DFT results

formula & system & method & remark & result \\
\hline
aqueous cleavage of the Ga-O bond of Ga(OH)2(H2O)-OSn(OH)3 (a cluster model of an oxide of In, Ga, Zn or Sn, such as IGZO or ITO) by HF with H3O⁺ & 3 extra explicit H2O, [preassociated etchant] = 1 M, via initial coordination of the entering group to the metal & ωB97M-V/C-PCM//B3LYP-D4 & this method missed its lab check; the change with temperature is unreliable; the metal has fewer neighbors than in many solids, so may react far more easily than its film; the metal may hold too few waters; ωB97M-V's barriers on metals are below measured ones; forms with a further bridge, which can be much lower, were left out & log10 of the Eyring rate constant per bond (s⁻¹) at 80 °C and 1 M preassociated etchant 4.2 \\
the aqueous cleavage of the Si-O bond of Si(OH)2F-OSi(OH)3 (a cluster model of SiO2) by HF2⁻ & 1 further explicit water, etchant at 1 mol/L, associative path & ωB97M-V/C-PCM//B3LYP-D4 & this method missed its lab check; the change with temperature is unreliable; with so few waters the barrier may be far off & base-10 logarithm of the per-bond Eyring rate in s⁻¹ at 80 °C and an etchant concentration of 1 mol L⁻¹ 6.9 \\
Ge-Si bond oxidation by H$_2$O$_2$ + NH$_3$ in water (SiGe, cluster model GeH(SiH$_3$)(OH)-SiH$_3$) & 3 additional explicit water molecules, 1 M preassociated etchant, stepwise oxidation & PBE0-D3(BJ)/SMD//B3LYP-D4 & this method missed its lab check; the change with temperature is unreliable; ωB97M-V's barriers for Ge and SiGe are far above those from measured etch rates & log10 of the Eyring rate constant per bond (s⁻¹) at 80 °C and 1 M preassociated etchant 2.5 \\
solution-phase oxidation by HO$_2$⁻ of the Si–Si linkage in Si(SiH$_3$)(OH)$_2$–SiH$_3$ (a cluster mimicking silicon, with water as solvent) & stepwise oxidation, etchant concentration 1 mol/L, no extra explicit H2O & r2SCAN-D4/SMD//B3LYP-D4 & this method missed its lab check; the change with temperature is unreliable; with so few waters the barrier may be far off & base-10 logarithm of the per-bond Eyring rate in s⁻¹ at 80 °C and an etchant concentration of 1 mol L⁻¹ 8.1 \\
HF attack on the germanium model cluster GeH$_2$(GeH$_3$)-GeH$_3$ with Ge–Ge bond rupture in aqueous solution & direct mechanism with no adduct intermediate, 2 additional explicit waters, etchant concentration 1 mol/L & r2SCAN-D4/SMD//B3LYP-D4 & this method missed its lab check; the change with temperature is unreliable; ωB97M-V's barriers for Ge and SiGe are far above those from measured etch rates & base-10 logarithm of the per-bond Eyring rate in s⁻¹ at 80 °C and an etchant concentration of 1 mol L⁻¹ -12.8 \\
the aqueous cleavage of the Sn-O bond of Sn(OH)3-OSn(OH)3 (a cluster model of SnO2) by H2O2 (keeping its O-O bond) & 3 further explicit waters, etchant at 1 mol/L, a path on which the metal first binds the new group & r2SCAN-D4/SMD//B3LYP-D4 & this method missed its lab check; the change with temperature is unreliable; the metal has fewer neighbors than in many solids, so may react far more easily than its film; the metal may hold too few waters; ωB97M-V's barriers on metals are below measured ones; forms with a further bridge, which can be much lower, were left out & base-10 logarithm of the per-bond Eyring rate in s⁻¹ at 80 °C and an etchant concentration of 1 mol L⁻¹ 7.1 \\
HCl-assisted aqueous H$_2$O$_2$ oxidation of Si-H in the Si(SiH$_3$)F$_2$-H model cluster of silicon & 3 additional explicit water molecules, 1 M preassociated etchant, stepwise oxidation & LC-ωPBE-D3(BJ)/SMD//B3LYP-D4 & this method missed its lab check; the change with temperature is unreliable & log10 of the Eyring rate constant per bond (s⁻¹) at 80 °C and 1 M preassociated etchant -6.4 \\
the aqueous cleavage of the Mo-O bond of MoO2(OH)-OMoO2OH (a cluster model of MoO3) by HO2⁻ (keeping its O-O bond) & 3 further explicit waters, etchant at 1 mol/L, a path on which the metal first binds the new group & LC-ωPBE-D3(BJ)/SMD//B3LYP-D4 & this method missed its lab check; the change with temperature is unreliable; the metal has fewer neighbors than in many solids, so may react far more easily than its film; the metal may hold too few waters; ωB97M-V's barriers on metals are below measured ones; forms with a further bridge, which can be much lower, were left out & base-10 logarithm of the per-bond Eyring rate in s⁻¹ at 80 °C and an etchant concentration of 1 mol L⁻¹ 4.7 \\